r2SCAN gives YNi2RuGa4 in R-3m a color coordinate L* of 75, a CIELAB red-green coordinate a* of 2, a CIELAB b* of 4 and a C*_ab of 4.

r²SCAN+rVV10 gives Y2SnAs in R-3m a color coordinate L* of 69, a CIELAB red-green coordinate a* of -3, a CIELAB b* of 0.00 and a C*_ab of 3.

r2SCAN predicts that Sc4AgAl12 in Im-3m has a color coordinate L* of 83, a CIELAB red-green coordinate a* of 0.00, a CIELAB b* of 7 and a C*_ab of 7.

r2SCAN gives LaMg8Ag4 in I4/mmm a color coordinate L* of 87, a CIELAB red-green coordinate a* of -3, a CIELAB b* of 9 and a C*_ab of 10.